Ba4Rh2AuZn in P-6m2, (11-20) surface, 6.8 Å film / HSE06 / computed energy gap 0.0 eV
Co2ZnSn4 in R-3m / r2SCAN / density of states within about 0.2 eV of the Fermi energy 0.463 states/eV per atom
CrMoW in P4/nmm, (100) slab, 7.6 Å thin film / mBEEF / workfunction 4.0 eV
RhCo2Ag in P3m1, Zn substituting for Co (next to 9 Co and 3 Rh), 1 in 18 / r2SCAN / spin polarization P close to the Fermi level -47.74 % / total magnetic moment per cell 38.47 μB / maximum local spin moment 2.157 μB
Au₂Si₂Tb in I4/mmm / r2SCAN / density of states within about 0.2 eV of the Fermi energy 1.097 states/eV per atom / spin polarization P close to the Fermi level -78.18 % / maximum local spin moment 5.684 μB [observed: ordered moment = 8.7 μB (for Tb)]
AgAu₂Mg₂Sc₂Zn in P4̄m2, neutral Zn-on-Ag antisite defect, cell size N_atoms = 32 / HISS / density of states within about 0.4 eV of the Fermi energy 0.403 states/eV per atom
Al₆As₄GaP₃ in C2/m, Mg-on-Al substitution (next to 5 As and 1 P), substituted fraction x = 1/18 / PET-OMAD-S (machine-learned potential) / substitution energy -0.2 eV
BaCaGe₂Ni₄ in P6̄m2 / HSE06 / density of states within about 0.4 eV of the Fermi energy 0.445 states/eV per atom